DFT results

Within r2SCAN, HfTaB4 (P6/mmm) is found to have a bulk modulus of 289 GPa. Within HSE06+D3(BJ), rhombohedral ordered GaSe0.5S0.5 (R3m, #160) is found to have a computed smallest direct gap of 2.071 eV. monoclinic BiNbO4 (bismuth niobium oxide) (C2/c, #15) (under biaxial strain of -1% in the (001) plane) was studied in MACE-MPA-0 (machine-learned potential), where its lowest optical phonon at the zone centre (negative if imaginary) equals 74.83 cm⁻¹. Within PBEsol, tetragonal Ca4AsSeSCl (I-4m2, #119) is found to have a volume of 24 Å³/atom. NiAs-type SnCu (P63/mmc) (+2.4% biaxial strain in the (10-10) plane) was studied in PBEsol, where its density of states within about 0.2 eV of the Fermi level equals 0.335 states/eV per atom, its mean Fermi velocity equals 11.38 10⁵ m/s, its energy relative to the unstrained cell equals 8.834 meV/atom and its mean in-plane stress, positive in tension equals 3.030 GPa. Within HISS, cubic Ra2ZnSeO6 (Fm-3m, #225) (with the lattice vectors of Ra2ZnTeO6) is found to have a lowest optical phonon at the zone centre (negative if imaginary) of -90.72 cm⁻¹. Within HSE06, tetragonal Sr2MnSnO6 (strontium manganese tin oxide) (I4/m, #87) (under biaxial strain of +2.4% in the (001) plane) is found to have a net moment of 0.3 μB/atom. SrZrPd2 (P4/mmm) was studied in SevenNet-l3i5 (machine-learned potential), where its elastic constant C44 equals 9.99 GPa, its Poisson's ratio (Hill average) equals 0.391, its longitudinal speed of sound in a polycrystal equals 3.585 km/s, its transverse speed of sound in a polycrystal equals 1.517 km/s and its elastic Debye temperature equals 181.2 K.